Simulation summary

Ta1 Te4 Zr1 [C2/m] was studied in r²SCAN+rVV10, where its ρ × λ (worst axis) equals 117 ×10⁻¹⁶ Ω m². Within r²SCAN, Bi2 Co1 Zr6 [P$\bar{6}$2m] is found to have a ρ × λ (worst axis) of 54.9 ×10⁻¹⁶ Ω m². Co1 Fe2 [P2$_{1}$/m] was studied in r²SCAN, where its ρ × λ (worst axis) equals 11.2 ×10⁻¹⁶ Ω m² and its spin polarization P of the electric current equals 70 %. Ga1 La2 Sn2 [C2/m] was studied in r²SCAN, where its ρ × λ (worst axis) equals 133 ×10⁻¹⁶ Ω m². Within r²SCAN, Be12 Nb1 [I4/mmm] is found to have a ρ × λ (worst axis) of 20.7 ×10⁻¹⁶ Ω m². Within r²SCAN, Ag3Au2Ge [Imma] is found to have a ρ × λ (worst axis) of 20.6 ×10⁻¹⁶ Ω m². Within r²SCAN, Ga2 H2 Yb1 [P$\bar{3}$m1] is found to have a ρ × λ (worst axis) of 59.0 ×10⁻¹⁶ Ω m². Within r²SCAN, In3 La6 Pt1 [Pnnm] is found to have a ρ × λ (worst axis) of 40.5 ×10⁻¹⁶ Ω m². Ir4 Nb3 W1 [Pmmm] was studied in r²SCAN, where its ρ × λ (worst axis) equals 9.04 ×10⁻¹⁶ Ω m². Ge3 Mn1 Rh4 Sr2 [P$\bar{4}$m2] was studied in r²SCAN, where its ρ × λ (worst axis) equals 29.7 ×10⁻¹⁶ Ω m². Within r²SCAN, Cu1 Ga11 La1 [C2/m] is found to have a ρ × λ (worst axis) of 14.6 ×10⁻¹⁶ Ω m². Within r²SCAN, Al1 Tc2 [I4/mmm] is found to have a ρ × λ (worst axis) of 12.8 ×10⁻¹⁶ Ω m². Within r²SCAN, MgVB3 [Cmcm] is found to have a ρ × λ (worst axis) of 74.0 ×10⁻¹⁶ Ω m². As4 Hf1 Ni2 Pd2 Ti2 [Pm] was studied in r²SCAN, where its ρ × λ (worst axis) equals 146 ×10⁻¹⁶ Ω m². ordered HfGa$_{0.75}$Al$_{0.25}$ [Pmm2] was studied in r²SCAN, where its ρ × λ (worst axis) equals 28.7 ×10⁻¹⁶ Ω m². Within r²SCAN+rVV10, Ba2AgGa [R3m] is found to have a ρ × λ (worst axis) of 47.6 ×10⁻¹⁶ Ω m² and a spin polarization P of the electric current of 25 %.